Within r2SCAN+U, NaGdCu2F8 in I422 is found to have an E_form of -2.93 eV atom⁻¹.
B31 RhSi was studied in r2SCAN+rVV10, where its E_form equals -0.85 eV atom⁻¹. In the lab, RhSi (P213) shows a formation enthalpy of -122.17 kJ/mol.
Within DFT (r2SCAN), RhBO3 in R-3c is found to have an E_form of -1.76 eV atom⁻¹.
Within DFT (PBEsol), D022-MgAl3 is found to have an E_form of 0.01 eV atom⁻¹.
NaBaBS3 in C2/m was studied in r2SCAN+rVV10, where its E_form equals -1.50 eV atom⁻¹.
Within DFT (r2SCAN), Cr5SiB2 in I4/mcm is found to have an E_form of -0.27 eV atom⁻¹.
Within DFT (r2SCAN), As2Te2Se in P21/c is found to have an E_form of -0.05 eV atom⁻¹.
BaAg2SiTe4 in I222 was studied in r2SCAN+rVV10, where its E_form equals -0.61 eV atom⁻¹.
Ti4MoC4N in R-3m was studied in DFT (r2SCAN), where its E_form equals -1.00 eV atom⁻¹.
Sc5Se2 in C2/c was studied in DFT (r2SCAN), where its E_form equals -0.97 eV atom⁻¹.
Ca4Bi2O in I4/mmm was studied in DFT (r2SCAN), where its E_form equals -1.73 eV atom⁻¹.
Sc7Tl3 in Immm was studied in DFT (r2SCAN), where its E_form equals -0.33 eV atom⁻¹.
rock-salt MnN in Fm-3m was studied in DFT (r2SCAN), where its E_form equals -0.59 eV atom⁻¹.
MgHgCd2S4 in I-42m was studied in r2SCAN+rVV10, where its E_form equals -0.85 eV atom⁻¹.
SrCuZn3 in Cmcm was studied in DFT (r2SCAN), where its E_form equals -0.18 eV atom⁻¹.
TiGeSb in P4/nmm was studied in DFT (r2SCAN), where its E_form equals -0.45 eV atom⁻¹.
Within DFT (r2SCAN), Ba3Ga(BO3)3 in R-3 is found to have an E_form of -2.85 eV atom⁻¹.
Ag2GaBSe4 in I-4 was studied in r2SCAN+rVV10, where its E_form equals -0.32 eV atom⁻¹.
Within DFT (r2SCAN), SrZn in Pnma is found to have an E_form of -0.21 eV atom⁻¹.
Dy3NiGaSe7 in P63 was studied in DFT (r2SCAN), where its E_form equals -1.56 eV atom⁻¹.
Within DFT (r2SCAN), Fe6AlGe in R-3m is found to have an E_form of -0.08 eV atom⁻¹.
Within DFT (r2SCAN), Zr5Ir3H in P6_3/mcm is found to have an E_form of -0.80 eV atom⁻¹.
SrMn4O8 in C2/m was studied in r2SCAN+U, where its E_form equals -2.17 eV atom⁻¹.
Cu6MgO8 in Fm-3m was studied in DFT (r2SCAN), where its E_form equals -1.00 eV atom⁻¹.